Computed values

Q: What does PBEsol give for LuInV₂O₈ in I4̄m2 (remark: doubtful: the cell and its end members may not have kept one structure)?
A: The excess enthalpy over a mechanical mixture of I41/amd LuVO₄ and I41/amd InVO₄ is 5.663 meV per atom.